{"compound": "(2×2)-O/Ru(0001) with 1/4 ML of O at hcp sites", "system": "reaction HfCl4 → HfCl3* + Cl* at a full inhibitor layer of butanethiol (bound by BuSH → C4H9S* + ½ H2; 5.7 per nm²), slab cell with a surface area of 1.76 nm²", "method": "optB88-vdW//r²SCAN+rVV10", "remark": "not checked against measurements; the inhibitors move aside, over an unknown barrier; the top may be a constrained point on the way into the layer", "transition-state energy (relative to the separated reactants) [eV]": 2.27, "activation barrier (from the adsorbed state) [eV]": 2.72, "shift of the transition-state energy by the inhibitor (inhibited less uninhibited surface, each at its best site) [eV]": 4.17}
{"compound": "clean (100) surface of TiN", "system": "reaction Mo(CO)6 → Mo(CO)5* + CO* at a full inhibitor layer of thiophene (bound by thiophene → C4H3S* + ½ H2; 3.9 per nm²), less one molecule per cell,, slab cell with a surface area of 1.78 nm²", "method": "r²SCAN+rVV10", "remark": "not checked against measurements; the inhibitors move aside, over an unknown barrier", "transition-state energy (relative to the separated reactants) [eV]": -0.11, "activation barrier (from the adsorbed state) [eV]": 1.00, "shift of the transition-state energy by the inhibitor (inhibited less uninhibited surface, each at its best site) [eV]": 0.98}
{"compound": "clean W(110) surface", "system": "reaction MoO2Br2 → MoO2Br* + Br* at a full inhibitor layer of bis(dimethylamino)dimethylsilane (bound by SiMe2(NMe2)2 → SiC4H12N* + C2H6N*; 1.3 per nm²), slab cell with a surface area of 1.48 nm²", "method": "optB88-vdW//r²SCAN+rVV10", "remark": "not checked against measurements; a lower path may exist; from a constrained structure, not a true saddle; the inhibitors move aside, over an unknown barrier; the top may be a constrained point on the way into the layer", "transition-state energy (relative to the separated reactants) [eV]": -0.56, "shift of the transition-state energy by the inhibitor (inhibited less uninhibited surface, each at its best site) [eV]": 4.41}
{"compound": "amorphous Al2O3 surface bearing 7.2 OH groups per nm²", "system": "reaction O-H* + RuO4 → O-RuO3(OH)*, slab cell with a surface area of 1.11 nm²", "method": "r²SCAN+rVV10", "remark": "this method missed its lab check on barriers; one patch of a glass that a learned potential made; the slab has a lower form", "transition-state energy (relative to the separated reactants) [eV]": 0.65}
{"compound": "amorphous HfO2 with 6.7 OH per nm²", "system": "reaction O-H* + ZrCl4 → O-ZrCl3* + HCl at a full inhibitor layer of butanethiol (bound by BuSH + OH* → C4H9S* + H2O; 3.3 per nm²), 1.19 nm² cell", "method": "ωB97M-V//r²SCAN+rVV10", "remark": "not checked against measurements; from a constrained structure, not a true saddle; one patch of a glass that a learned potential made", "transition-state energy (relative to the separated reactants) [eV]": -0.84, "activation barrier (from the adsorbed state) [eV]": 0.91, "shift of the transition-state energy by the inhibitor (inhibited less uninhibited surface, each at its best site) [eV]": 0.82}
{"compound": "hydroxylated hexagonal La2O3(0001) (10.0 OH/nm²)", "system": "reaction Ru(tmm)(CO)3 → RuC7H6O3* (in which the surface's O-H bond parts; Ru(tmm)(CO)3 = tricarbonyl(trimethylenemethane)ruthenium) at a full inhibitor layer of aniline (bound by aniline + OH* → C6H6N* + H2O; 3.3 per nm²), less one molecule per cell,, slab cell with a surface area of 1.20 nm²", "method": "optB88-vdW//r²SCAN+rVV10", "remark": "not checked against measurements; the slab has a lower form; the surface has many forms, and lower ones may exist", "transition-state energy (relative to the separated reactants) [eV]": -0.02, "activation barrier (from the adsorbed state) [eV]": 0.95, "shift of the transition-state energy by the inhibitor (inhibited less uninhibited surface, each at its best site) [eV]": 0.20}
{"compound": "amorphous SiO2 with 4.1 OH per nm²", "system": "reaction O-[C5H10F3Si]* + MoCl5 → O-MoCl4* + [C5H10F3Si]Cl at a full inhibitor layer of (dimethylamino)dimethyl(3,3,3-trifluoropropyl)silane (bound by SiMe2(C2H4CF3)(NMe2) + H* → SiC5H10F3* + C2H7N; 2.1 per nm²), 1.45 nm² cell", "method": "rev-vdW-DF2//r²SCAN+rVV10", "remark": "not checked against measurements; one patch of a glass that a learned potential made; the slab has a lower form", "transition-state energy (relative to the separated reactants) [eV]": 1.72, "activation barrier (from the adsorbed state) [eV]": 2.23, "reaction energy (from the separated reactants to the adsorbed products) [eV]": 0.41, "reaction energy (from the separated reactants to the separated products) [eV]": 0.37}
{"compound": "OH-terminated wz-CoO(0001), 5.7 bridge-bonded OH per nm², a model for cobalt's native oxide", "system": "reaction Ru(tmm)(CO)3 → C7H5O3Ru* + H* (by C-H scission, and then H2O leaves to the gas; Ru(tmm)(CO)3 = tricarbonyl(trimethylenemethane)ruthenium) at a full inhibitor layer of (dimethylamino)trimethylsilane (bound by SiMe3(NMe2) + H* → SiC3H9* + C2H7N; 2.8 per nm²), slab cell with a surface area of 1.40 nm²", "method": "rev-vdW-DF2//r²SCAN+rVV10", "remark": "not checked against measurements; an unconfirmed saddle; this method nearly closes the oxide's gap", "transition-state energy (relative to the separated reactants) [eV]": 2.69, "activation barrier (from the adsorbed state) [eV]": 3.02, "shift of the transition-state energy by the inhibitor (inhibited less uninhibited surface, each at its best site) [eV]": 2.36}
{"compound": "a-Si3N4 with 4.3 NH2/nm² and 4.3 NH/nm²", "system": "reaction N-H* + MoCp2H2 → N-MoH2(C5H5)* + CpH (MoCp2H2 = bis(cyclopentadienyl)dihydridomolybdenum) at a full inhibitor layer of acetic acid (bound by AcOH + NH2* → C2H3O2* + NH3; 4.3 per nm²), less one molecule per cell,, slab cell with a surface area of 1.16 nm²", "method": "optB88-vdW//r²SCAN+rVV10", "remark": "not checked against measurements; its edge-sharing tetrahedra may be unusually reactive; one patch of a glass that a learned potential made; the slab has a lower form", "transition-state energy (relative to the separated reactants) [eV]": 2.43, "activation barrier (from the adsorbed state) [eV]": 3.47, "shift of the transition-state energy by the inhibitor (inhibited less uninhibited surface, each at its best site) [eV]": 1.31, "reaction energy (from the separated reactants to the adsorbed products) [eV]": 1.65, "reaction energy (from the separated reactants to the separated products) [eV]": 2.09}
{"compound": "Ru(0001) surface covered by disordered RuO2 with 3.8 OH/nm² (Ru native-oxide model)", "system": "reaction Ru(tmm)(CO)3 → Ru(tmm)(CO)2* + CO (Ru(tmm)(CO)3 = tricarbonyl(trimethylenemethane)ruthenium) at a full inhibitor layer of pyridine (bound by pyridine → pyridine*; 1.9 per nm²), slab cell with a surface area of 1.57 nm²", "method": "optB88-vdW//r²SCAN+rVV10", "remark": "not checked against measurements; from a constrained structure, not a true saddle; its electronic state is in doubt; one patch of a glass that a learned potential made; the reference layer relaxed to a lower form; the true top may be higher", "transition-state energy (relative to the separated reactants) [eV]": 0.37, "activation barrier (from the adsorbed state) [eV]": 1.57, "shift of the transition-state energy by the inhibitor (inhibited less uninhibited surface, each at its best site) [eV]": 0.08}
{"compound": "bare WC(0001), ending in W", "system": "reaction Hf(NEtMe)4 → Hf(NEtMe)3* + NEtMe* (Hf(NEtMe)4 = tetrakis(ethylmethylamido)hafnium), 0.88 nm² cell", "method": "rev-vdW-DF2//r²SCAN+rVV10", "remark": "r2SCAN+rVV10 missed its lab check on barriers; crowded by its periodic images", "transition-state energy (relative to the separated reactants) [eV]": -2.67}
{"compound": "clean Cu(111) surface", "system": "reaction [C4H9O3P]H* + HfI4 → [C4H9O3P]HfI3* + HI at a full inhibitor layer of butylphosphonic acid (bound by BuPO3H2 → PC4H10O3* + ½ H2; 5.4 per nm²), slab cell with a surface area of 1.48 nm²", "method": "optB88-vdW//r²SCAN+rVV10", "remark": "not checked against measurements; from a constrained structure, not a true saddle", "transition-state energy (relative to the separated reactants) [eV]": 3.28, "activation barrier (from the adsorbed state) [eV]": 3.80}
{"compound": "clean Rh(111) surface", "system": "reaction Hf(NMe2)4 → C8H23HfN4* + H* (by C-H scission; Hf(NMe2)4 = tetrakis(dimethylamido)hafnium) at a full inhibitor layer of butanethiol (bound by BuSH → C4H9S* + ½ H2; 7.0 per nm²), less one molecule per cell,, slab cell with a surface area of 0.99 nm²", "method": "rev-vdW-DF2//r²SCAN+rVV10", "remark": "not checked against measurements; a surface atom is drawn up, over an unknown barrier; from a constrained structure, not a true saddle; its electronic state is in doubt; r2SCAN+rVV10's magnetism here may be an artefact; the reference layer relaxed to a lower form", "transition-state energy (relative to the separated reactants) [eV]": 3.85, "activation barrier (from the adsorbed state) [eV]": 4.43, "shift of the transition-state energy by the inhibitor (inhibited less uninhibited surface, each at its best site) [eV]": 6.70}
{"compound": "clean Pt(111) surface", "system": "reaction [C2H3O2]* + Ru(tmm)(CO)3 → [C2H3O2]Ru(tmm)(CO)2* + CO (Ru(tmm)(CO)3 = tricarbonyl(trimethylenemethane)ruthenium) at a full inhibitor layer of acetic acid (bound by AcOH → C2H3O2* + ½ H2; 7.2 per nm²), less one molecule per cell,, slab cell with a surface area of 1.67 nm²", "method": "rev-vdW-DF2//r²SCAN+rVV10", "remark": "not checked against measurements; an unconfirmed saddle", "transition-state energy (relative to the separated reactants) [eV]": 1.65}
{"compound": "Si(100)-(2×1), with one H on each dimer atom, carrying the product of Si-H* + MoO2Cl2 → Si-MoO2Cl* + HCl (with one of its O inserted into a bond of the surface)", "system": "reaction MoOCl(μ-O)* + H2 → MoHCl(OH)(μ-O)*, 1.18 nm² cell", "method": "rev-vdW-DF2//r²SCAN+rVV10", "remark": "not checked against measurements; a barrierless path may exist; a spin crossing wasn't calculated; a structure isn't fully relaxed; its electronic state is in doubt; the path was followed in a higher electronic state; the precursor's own reaction is doubtful", "transition-state energy (relative to the separated reactants) [eV]": 1.00}
{"compound": "clean Mo(110) surface", "system": "reaction [C6H5N]H* + Mo(MeCp)(CO)2(NO) → [C6H5N]Mo(CO)2(NO)* + MeCpH (Mo(MeCp)(CO)2(NO) = dicarbonyl(methylcyclopentadienyl)(nitrosyl)molybdenum) at a full inhibitor layer of aniline (bound by aniline → C6H6N* + ½ H2; 2.6 per nm²), slab cell with a surface area of 1.54 nm²", "method": "optB88-vdW//r²SCAN+rVV10", "remark": "not checked against measurements; from a constrained structure, not a true saddle; the true top may be higher", "transition-state energy (relative to the separated reactants) [eV]": 1.87, "activation barrier (from the adsorbed state) [eV]": 2.72}